First-principles data

Task: estimate the PBEsol result for HfZrC2 [No. 166] ((11-20) plane strained biaxially by +2.4%, remaining dimensions unchanged).
Answer: density of states within about 0.2 eV of the Fermi level 0.153 states/eV per atom, mean Fermi velocity 5.908 10⁵ m/s, energy relative to the unstrained cell 25.56 meV/atom and mean in-plane stress, positive in tension 13.09 GPa

Q: What does PBE give for CdSb2 [No. 11] (remark: doubtful)?
A: The density of states within about 0.2 eV of the Fermi level is 0.386 states/eV per atom.